compound & system & theory & remark & (0/−) CTL above the VBM [eV] & dε(0/-1)/dP, referenced to the VBM [meV/GPa] & pressure coefficient of the energy separation from the (0/-1) level up to the CBM [meV/GPa] \\
\hline
wurtzite aluminum nitride & complex formed by nitrogen-site oxygen and aluminum-site scandium, lowest-energy structure taken separately for each charge & DD-r2SCAN & not checked against measurements & 5.88 & 31 & 13 \\